Calculated properties

LDA gives CaScZn2Ge2 (P-3m1) (on the lattice of CaScCu2Ge2) a calculated Eg of 0.00 eV.